RuCaSrBaO6 (I-4, #82) by PBEsol+SOC (remark: doubtful: the cell and its end members may not have kept one structure) => enthalpy of mixing ΔH_mix from the I4/m end members Ba2CaRuO6 and Sr2CaRuO6 5.599 meV atom⁻¹